First-principles data

[r2SCAN] AlSb (space group F-43m) doped with Te to 1.1×10²¹ cm⁻³ (6.25% substitution of Sb), periodic array of neutral dopants, at the undoped r2SCAN+rVV10 lattice (remark: not checked against measurements; rough, as the carriers share unlike valleys): mean stress-free linear lattice strain = 0.004 %, dopant-induced linear strain normalized to dopant density = 0.04 Å3, theoretical strain-only band gap change ΔEg on doping = 0.000 eV
[r2SCAN] InGaZnO4 (R3m) with Sc on 6.25% of the Zn sites (7.7×10²⁰ cm⁻³), crystal with Ga and Zn in separate layers, periodic array of neutral dopants, at the undoped r2SCAN lattice (remark: not checked against measurements): mean stress-free linear lattice strain = 0.208 %, stress-free strain along c = 0.249 %, basal-plane strain upon cell relaxation = 0.188 %, dopant-induced linear strain normalized to dopant density = 2.72 Å3, theoretical strain-only band gap change ΔEg on doping = -0.025 eV
[r2SCAN] GaAs (space group F-43m) doped with Hg to 1.4×10²¹ cm⁻³ (6.25% substitution of Ga), periodic array of neutral dopants, at the undoped r2SCAN lattice: mean stress-free linear lattice strain = 0.432 %, dopant-induced linear strain normalized to dopant density = 3.15 Å3
[r2SCAN] AlAs (F-43m) with Te on 6.25% of the As sites (1.4×10²¹ cm⁻³), periodic array of neutral dopants, at the undoped r2SCAN lattice (remark: not checked against measurements): mean stress-free linear lattice strain = 0.414 %, dopant-induced linear strain normalized to dopant density = 3.03 Å3, theoretical strain-only band gap change ΔEg on doping = 0.019 eV